Compound  Space group  System  Method  Result
Ti3Ru4 intermetallic  I4/mmm, No. 139  -  PBEsol+SOC  density of states N(E) averaged over approximately EF ± 0.2 eV 1.102 states/eV per atom
Mo3CAs  Cmcm  -  PBEsol  density of states N(E) averaged over approximately EF ± 0.2 eV 0.718 states/eV per atom; Voigt–Reuss–Hill shear modulus 81.30 GPa; Young's modulus E in the Hill approximation 219.1 GPa; ν_VRH 0.347; polycrystalline longitudinal elastic wave velocity vl 6.112 km/s; transverse acoustic velocity vT in polycrystalline form 2.955 km/s
A15 Ti3Ir  Pm-3n, No. 223  -  BLYP  density of states N(E) averaged over approximately EF ± 0.2 eV 1.452 states/eV per atom
MnPdN2 (manganese palladium nitride)  I-42d, No. 122  in the MnNiN2 lattice  optB86b-vdW  density of states N(E) averaged over approximately EF ± 0.2 eV 0.585 states/eV per atom
Cs4TlAs3  Pmm2  -  r2SCAN  density of states N(E) averaged over approximately EF ± 0.2 eV 0.372 states/eV per atom
RuPd2NiSi4 (ruthenium palladium nickel silicide)  Pm, No. 6  -0.5% [010] uniaxial strain  PBEsol  density of states N(E) averaged over approximately EF ± 0.2 eV 0.228 states/eV per atom; total energy per atom referenced to zero strain 0.102 meV per atom; uniaxial normal stress (compression negative) -0.650 GPa
Au  Fm-3m, No. 225  -1.5% isotropic strain within the (111) plane  MVS  density of states N(E) averaged over approximately EF ± 0.2 eV 0.256 states/eV per atom; mean Fermi velocity ⟨vF⟩ 14.87 10⁵ m/s
ZrMoCN  R3m, No. 160  at 3 GPa  r2SCAN  density of states N(E) averaged over approximately EF ± 0.2 eV 0.361 states/eV per atom; mean Fermi velocity ⟨vF⟩ 5.102 10⁵ m/s
Hf5Se3S  Cm, No. 8  -  SCAN  density of states N(E) averaged over approximately EF ± 0.2 eV 0.448 states/eV per atom
Rb3RhO4 (rubidium rhodium oxide)  I4/mmm, No. 139  in the Cs3RhO4 lattice  AM05  density of states N(E) averaged over approximately EF ± 0.2 eV 0.725 states/eV per atom; spin polarisation near the Fermi level 95.96 %; maximum local spin moment 0.902 Bohr magnetons
Ru2AgCu4 intermetallic  R3m, No. 160  +1.5% isotropic strain within the (0001) plane  r2SCAN  density of states N(E) averaged over approximately EF ± 0.2 eV 0.823 states/eV per atom; total energy per atom referenced to zero strain 6.764 meV per atom; avg. in-plane stress (+ = tension) 5.426 GPa
Co2PdSi2 (cobalt palladium silicide)  P4/mbm, No. 127  -  LDA (VWN)  density of states N(E) averaged over approximately EF ± 0.2 eV 0.540 states/eV per atom
TaTiCo3Cu intermetallic  R3m, No. 160  -  SOGGA11  density of states N(E) averaged over approximately EF ± 0.2 eV 1.424 states/eV per atom
BaAl2SnO6 (barium aluminum tin oxide)  P4/mmm, No. 123  at 12 GPa  PBEsol  density of states N(E) averaged over approximately EF ± 0.2 eV 0.151 states/eV per atom
Sr2MgReO6  I4/m  -  r2SCAN  density of states N(E) averaged over approximately EF ± 0.2 eV 0.338 states/eV per atom; spin polarisation near the Fermi level 99.44 %; maximum local spin moment 0.815 Bohr magnetons
GeSiC2  Pmm2  -  TPSS  density of states N(E) averaged over approximately EF ± 0.2 eV 0.256 states/eV per atom; mean Fermi velocity ⟨vF⟩ 7.717 10⁵ m/s